First-principles data

## Cu2O(100) surface bearing 5.6 bridging OH groups per nm², representing the native oxide of copper, bis(2,4-dimethylpentadienyl)ruthenium adsorbed, surface cell area 1.43 nm², p = 10 Pa
transition-state theory on HSE06-D3(BJ)//r2SCAN+rVV10 results
remark: not checked against measurements
common logarithm of the fraction of sites occupied by the intact molecule at equilibrium at 250 °C, disregarding reactions: -4.1

## bare amorphous InGaZnO4, Ga atom (in C4H10Ga; bonded to 2 C, and to 2 O of the surface) of reacted GaEt3 (split into C4H10Ga (on O) and C2H5 (on Ga)), coverage 0.86 per nm²
r2SCAN ΔSCF on r2SCAN+rVV10 geometries results
remark: its lab check passed, but had no case like this; one small patch, and a learned potential made the glass; other products may be lower
Ga 2p3/2 binding energy shift relative to the substrate peak: -0.85 eV
Ga 2p3/2 CLS in the initial-state approximation, relative to the substrate peak: -0.66 eV
Ga 2p3/2 XPS shift due to final-state effects, measured from the substrate's own peak: -0.19 eV

## a-In–Ga–Zn–O with cation ratio In:Ga:Zn = 1:1:2, Zn atom (bonded to 3 O and 1 H; to 4 O without the defect; 1.82 Å from the defect) at an O vacancy holding one H (charge +1; as H on metal; the missing O was bonded to 1 In, 1 Ga and 2 Zn; nearest metals In at 2.0 Å, Zn at 2.3 Å, Zn at 2.4 Å, Ga at 2.7 Å and Zn at 3.5 Å)
LAK on r2SCAN geometries results
remark: such values missed their lab check; a learned potential made the glass; includes a lasting rearrangement of the glass
C_Q (e²qQ/h) of ⁶⁷Zn: -29.7 MHz

## stepped H-covered Si(001)-(2×1) with SB steps of the nonrebonded type, reaction SnCl4(g) + H* → SnCl3* + HCl(g) (exchange with a surface group; the two bonds swap partners) at a surface Si atom at a step's edge, slab model with a 4.73 nm² lateral cell
transition-state theory on HSE06-D3(BJ)//r2SCAN+rVV10 with a CCSD(T) cluster correction results
remark: not checked against measurements
log10 of the reaction rate per free site in s⁻¹ from the gas at 1 Torr and 400 °C: -9.3
log10 of the reaction rate per free site in s⁻¹ from the gas at 1 Torr and 600 °C: -6.6
log10 of the reaction rate per free site in s⁻¹ from the gas at 1 Torr and 800 °C: -4.8
log10 of the reaction rate per free site in s⁻¹ from the gas at 1 Torr and 1000 °C: -3.6
log10[k(400 °C)/s⁻¹], starting from the adsorbed state: -1.2
log10[k(600 °C)/s⁻¹], starting from the adsorbed state: 2.1

## a-SiO2 with a surface OH coverage of 4.1 per nm², reaction Ru(dmbd)(CO)3 → Ru(dmbd)(CO)2* + CO (Ru(dmbd)(CO)3 = tricarbonyl(2,3-dimethylbutadiene)ruthenium) at a full inhibitor layer of trimethoxy(propyl)silane (bound by Si(nPr)(OMe)3 + H* → SiC5H13O2* + CH4O; 2.8 per nm²), surface cell area 1.45 nm², p = 10 Pa
transition-state theory on r2SCAN+rVV10 results
remark: not checked against measurements; from a constrained structure, not a true saddle; one patch of a glass that a learned potential made; the slab has a lower form; with estimated vibrations
log₁₀ of the Arrhenius prefactor for the surface reaction starting from the adsorbed state, in s⁻¹, at 250 °C: 11.1
log10 of the first-order rate constant for reaction of the adsorbed species, in s⁻¹, at 250 °C: -35.7

## the reaction WCl6* + B* → WCl5* + BCl* on W(110)
r2SCAN+rVV10//rev-vdW-DF2 results
remark: the same calculation in rev-vdW-DF2 missed its lab check; only an estimate, as no saddle converged; further bonds break past the saddle
reaction barrier referenced to the separately adsorbed reactants: 0.71 eV

## ring fragment cyclo[C(CH(CH3)2)CH2CH2C(CH3)CHCH] adsorbed on the Ru(10-15) facet
r2SCAN+rVV10//rev-vdW-DF2 results
remark: the same calculation in rev-vdW-DF2 missed its lab check
ΔE_ads (negative for stable adsorption): -3.80 eV
formation energy relative to CH4(g) and H2(g): 6.03 eV

## gas-phase reaction AsH2(OtBu) → AsH2(OH) + Me2C=CH2
CCSD(T)//PBE0-D3(BJ) results
remark: not checked against measurements
ΔH‡ (298 K), one step: 238.2 kJ mol⁻¹

## a-In–Ga–Zn–O with cation ratio In:Ga:Zn = 3:1:1, O atom (neighbours In at 2.01 Å (which has 5 O), In at 2.08 Å (6 O), In at 2.16 Å (5 O); 2.69 Å from the defect) at an O vacancy (charge +2; the missing O was bonded to 2 In and 2 Zn; nearest metals Zn at 2.2 Å, In at 2.4 Å, In at 2.5 Å, Zn at 2.7 Å and Ga at 3.4 Å)
r2SCAN with half a core hole results
remark: such values missed their lab check; a learned potential made the glass
O K-edge onset energy relative to that of the same atom in the defect-free cell: -0.34 eV
shift of the intensity-weighted mean energy of the O K-edge absorption vs. the same atom with the defect absent: -0.08 eV

## CH2NH2(a) → CHNH2(a) + H(a) on CoAl(110)-Al/Co
rev-vdW-DF2 results
d_TS(C-H), breaking bond: 1.63 Å
imaginary frequency of the transition state (magnitude, rigid slab): 706 cm^-1
transition-state net Bader charge of the adsorbate: -0.67 e
ZPE(TS) − ZPE(reactant state): -0.11 eV

## 4-layer stack of H-MoTe2 in AbA BcB AbA BcB stacking, bottom-up stacking notation, uppercase anions, clamped-ion calculation with symmetric dual-gate doping and 300 K carriers, vacuum potentials extrapolated to the plane halfway between the outermost atoms and taken as top minus bottom
DFT-LDA results
remark: the same calculation in r2SCAN+rVV10 missed its lab check
potential jump when doped with 3×10¹³ e⁻/cm²: -53.7 mV

## the gas-phase dissociative ionization e⁻ + CoCl2(PH3) → CoCl(PH3)⁺ + Cl + 2 e⁻
B2GP-PLYP-D3(BJ)//ωB97X-D3(BJ) results
remark: not checked against measurements
0 K thermochemical threshold energy: 10.98 eV

## bixbyite In2O3, antimony-for-indium substitution, lattice site of multiplicity 8 and Wyckoff letter a, bonded to 6 O, bond lengths averaging 2.18 Å
r2SCAN meta-GGA results
minimum Sb–O interatomic distance in charge state +2: 2.01 Å
off-center displacement of Sb (charge state +2): 0.01 Å

## clean Ge(001)-(2×1) surface, reaction Al (second layer) + Ge (top layer) → Al (top layer) + Ge (second layer) (direct exchange between the top two layers; the two bonded atoms swap places directly, with no adatom or vacancy to help), slab model with a 2.56 nm² lateral cell
rev-vdW-DF2//r2SCAN+rVV10 results
remark: not checked against measurements
net energy change on reaction, ΔE: -0.32 eV

## free-standing wurtzite (P6_3mc) GaN(0001) slab with 2 cation layers, bare, faces named by its polarization as cut
r2SCAN+rVV10 results
remark: not checked against measurements; the film left that phase as it relaxed, and what it became depends on the search; the k-mesh can miss a band edge
ionization potential (IP) on the positive-polarization side: 5.73 eV
ionisation energy I of the surface with negative bound charge: 5.73 eV
electron affinity (positive polarization face): 2.77 eV
electron affinity (negative polarization face): 2.77 eV
computed bandgap energy (counting any surface states): 2.96 eV

## free-standing HfO2 slab (parent phase: tetragonal P42/nmc, orientation: (101), cation layers: 5), Miller indices refer to a 3.6 × 3.6 × 5.2 Å cell, 2 O per 45 Å² cell on each surface replaced by 2 F each
PBEsol on r2SCAN+rVV10 geometries results
remark: not checked against measurements
ΔE_bulk of the parent phase relative to the m-phase (P21/c): 134.8 meV per cation

## 2H-AlN, cerium-for-aluminum substitution, defects of charge +1 at 1×10²⁰ cm⁻³, no scattering by free electrons or holes, mean over crystal directions
PBEsol (partly with r2SCAN force constants) + T-matrix and Boltzmann transport results
remark: the same calculation in r2SCAN missed its lab check on dopants that give free carriers; the defect's scattering is probably a little low
lattice thermal conductivity κ_L at 300 K for a boundary mean free path of 20 nm: 27.3 W/(m·K)
lattice thermal conductivity κ_L at 300 K for a boundary mean free path of 100 nm: 54.2 W/(m·K)
lattice thermal conductivity κ_L at 300 K for a boundary mean free path of 1000 nm: 77.5 W/(m·K)

## baddeleyite (ZrO2), nitrogen interstitial, charge +2, C1 symmetry, local vibrational mode: the 2nd highest of 2, an asymmetric O-N-O stretch
HSE06 at r2SCAN's lattice results
remark: its lab check passed, but had no case like this
harmonic wavenumber: 1029 cm^-1

## h-BN (P63/mmc), Fe on B's site
r2SCAN+rVV10 with HSE06 band edges results
remark: less sure for a partly filled d or f shell; the host's gap may be too narrow; this method missed its lab check
trap level E_t − E_v (1+/0): 1.27 eV
donor ionization energy (1+/0): 4.24 eV
acceptor ionization energy (0/1−): 3.80 eV
trap depth E_c − E_t (0/1−): 1.72 eV
trap level E_t − E_v (1−/2−): 4.87 eV
trap depth E_c − E_t (1−/2−): 0.64 eV

## cyclic adsorbate cyclo[CH2CH2CHCHCH] on a Pt(111) slab
rev-vdW-DF2 results
d_min(C–Pt), adsorbate C to surface Pt: 2.11 Å
maximum C–C bond distance in the adsorbate: 1.55 Å

## interface model of monoclinic HfO2(001) on a-SiO2, Hf atom (bonded to 5 O at 2.05 to 2.23 Å and 1 Si at 2.75 Å; 2.0 Å from the defect's centre; 1.2 Å into the monoclinic HfO2 from the interface) at an O vacancy (charge -1; spin moment 1 μB; 0.5 Å into the monoclinic HfO2 from the interface) in a stack
HSE06 hybrid DFT results
remark: one small model of the interface
IAO atomic charge of hafnium in the electronic ground state: 1.17 e

## Mo deposition on an Mo(110) substrate by thermal ALD with sequential exposures to Mo(PF3)6 and then CH3CH2OH, doses: 10 Pa for 2 s then 100 Pa for 10 s, with 5 s purges
a mean-field microkinetic model on rev-vdW-DF2 (worse than guessing on published processes) results
remark: this model missed its lab check; no growth of Mo, with solid MoC favoured; that may be false, as this functional puts deposition too far uphill
net GPC (Mo, 100 °C): 0.00 atoms/nm²

## gas-phase dissociative ionization e⁻ + GaMe2F → GaMe2 + F⁺ + 2 e⁻
r2SCAN-D4//ωB97X-D3(BJ) results
remark: not checked against measurements
0 K thermochemical threshold energy: 23.30 eV

## product-side complex on the gas-phase pathway from MoOF4 + SiH(NH2)3 to MoH(O)F3 + SiF(NH2)3, singlet; second reactant: a molecular model of a hydride on nitride; surface modeled: silicon nitride
PBE0-D3(BJ)//ωB97X-D3(BJ) results
remark: not checked against measurements
enthalpy relative to the separated reactants at 298 K: -119.6 kJ mol⁻¹

## Ir(MeCp)(cod) adsorbed on Ir(211), cod: 1,5-cyclooctadiene
rev-vdW-DF2 results
ZPE change on adsorption: -0.12 eV
net atoms-in-molecules (AIM) charge of the adsorbate: -0.22 e
work function change upon adsorption at one adsorbate per 1.82 nm²: -0.99 eV
top harmonic vibrational frequency of the adsorbed species: 3073 cm^-1

## attack of HF2⁻ in water that breaks the Si-Si bond of Si(OSiH3)3-SiH3 (a model cluster for native-oxide-covered silicon), associative pathway, 3 additional explicit waters, etchant concentration 1 mol/L
r2SCAN-D4/SMD//B3LYP-D4 results
remark: this method missed its lab check; the change with temperature is unreliable; B3LYP-D4 and ωB97M-V disagree, so the saddle may be misplaced
decadic logarithm of the Eyring–Polanyi rate per bond in s⁻¹ at 80 °C with etchant at 1 mol dm⁻³: -0.2

## the gas-phase dissociation BH(OMe)2⁺ → BH(OMe)⁺ + OCH3
ωB97M-V//ωB97X-D3(BJ) results
remark: not checked against measurements
E_diss at 0 K: 1.81 eV

## monolayer SnS in the SnS-type structure, biaxial strain ε = +1%, zero polar displacement, lattice fixed to that of the polar phase
HSE06 on r2SCAN+rVV10 geometries results
remark: not checked against measurements
ΔE vs. the polar structure: 142.08 meV per 4-atom cell

## Sn_3 on hydroxylated α-Al2O3(0001) (15.3 bridging OH nm⁻²), lowest-energy 3D or upright configuration
r2SCAN+rVV10 results
closest Sn···Sn contact within the cluster: 2.75 Å
shortest interatomic distance to O in the surface: 2.38 Å
Bader charge transfer from the cluster to the support (positive when the cluster loses electrons): 0.11 e
cluster-projected net spin moment, Hirshfeld scheme: 0.0 μB
binding energy of the cluster to the surface, relative to the free cluster in the same frozen geometry (positive if bound): 1.59 eV

## V3B4 (Immm)
LAK results
remark: not checked against measurements
G/A (ballistic) across (001): 0.716 ×10¹⁵ S/m²
G/A (ballistic) across (100): 0.887 ×10¹⁵ S/m²
G/A (ballistic) across (010): 0.783 ×10¹⁵ S/m²
G/A (ballistic) across (110): 0.796 ×10¹⁵ S/m²
G/A (ballistic) across (101): 0.880 ×10¹⁵ S/m²
G/A (ballistic) across (011): 0.778 ×10¹⁵ S/m²

## CrB-type VB (Cmcm)
TASK results
remark: not checked against measurements
resistivity–mean free path product for transport along a, constant-λ approximation: 18.1 ×10⁻¹⁶ Ω m²
product of bulk resistivity and electron mean free path for current along b, with constant mean free path: 12.0 ×10⁻¹⁶ Ω m²
resistivity–mean free path product for transport along c, constant-λ approximation: 11.8 ×10⁻¹⁶ Ω m²
direction-averaged ρ₀λ product (constant mean free path approximation): 13.5 ×10⁻¹⁶ Ω m²

## pristine Cu(100), ordered monolayer of the alkyne C10H18 (R-C≡CH → RCC* + ½ H2, R = octyl), 4.51 molecules per square nanometre, with 2 in the computational cell
r2SCAN+rVV10 on rev-vdW-DF2 geometries results
remark: not checked against measurements
energy change per molecule on reaction of the gas with the uncoated surface (negative if energy is released): -1.96 eV
work function of the surface without the monolayer: 4.65 eV